First-principles data

[DFT (PBEsol)] cubic ordered KTa₀.₅Nb₀.₅O₃ [Fm3̄m]: theoretical bandgap energy = 1.70 eV [expt.: KTa0.5Nb0.5O3 (alloy): band gap = 3.6 eV]
[hybrid DFT (HSE06)] monoclinic MgAlPO₅ [P2₁/c]: theoretical bandgap energy = 6.97 eV